{"compound": "4H-SiC, doped with 10^17 cm⁻³ Al, grown at 2100 °C with anion share 1", "method": "r2SCAN", "log10 of the hole concentration in cm⁻³": 16.73, "log10 of the number of compensating elementary charges per cm³": 13.3, "dopant supersaturation [eV]": -2.37}